{"formula": "trigonal CsSrHoCl6", "sg": "P312", "xc": "r²SCAN+rVV10", "remark": "4f levels left out", "calculated least direct gap [eV]": 6.18}
{"formula": "tetragonal LaCoN", "sg": "P42/mmc", "xc": "r2SCAN", "reflectance (450 nm) [%]": 39, "reflectance (550 nm) [%]": 40, "reflectance (633 nm) [%]": 44, "reflectance (650 nm) [%]": 46}
{"formula": "tetragonal BeCoI4", "sg": "I-4", "xc": "r²SCAN+U+rVV10", "volume [Å³ per atom]": 34.2}
{"formula": "monoclinic BiSnF5", "sg": "C2/c", "xc": "r²SCAN shifted to the HSE06 gap + SOC", "onset of direct absorption at 1 per μm [eV]": 3.34, "calculated onset above band gap [eV]": 0.01, "onset of direct absorption at 10 per μm [eV]": 3.81, "direct absorption at 589 nm [per μm]": 0.00, "efficiency of an ideal solar cell 0.5 μm thick by direct absorption [%]": 2.0}